Calculated properties

Crystal & System & Functional & Remark & Result \\
\hline
a-SiO2 with 4.1 OH/nm² & etch step (*O)SiF3 + H2O(g) → *OH + SiF3(OH)(g) (H2O breaking the last Si-O back bond; once the site has reacted with 1 HF), Si site with initial d(Si–F) = 1.56, 1.57, 1.57 Å and d(Si–O) = 1.59 Å, 1.45 nm² supercell & ωB97M-V//r2SCAN+rVV10 & not checked against measurements; one patch of a glass that a learned potential made; one site of one small amorphous model; the surface is metastable, as it has a lower form & adsorption energy before reaction (negative if bound) -0.75 eV; reaction energy (from the separated reactants to the separated products) 0.34 eV; reaction energy (from the separated reactants to the separated products, at the best site found) 0.22 eV; reaction energy (from the separated reactants to the adsorbed products, before desorption) -0.57 eV; desorption energy of the gaseous product 0.91 eV \\
otherwise H-passivated Si(001)-2×1 surface with rebonded SB steps & reaction PH3(g) → PH2* + H* (dissociative adsorption) at the two atoms of the upper terrace's last dimer (bare Si and bare Si), in-plane supercell area 4.73 nm² & HSE06-D3(BJ)//r2SCAN+rVV10 with a ωB97M-V cluster correction & not checked against measurements & adsorption energy before reaction (negative if bound) -0.94 eV; reaction energy (from the separated reactants to the product) -2.44 eV \\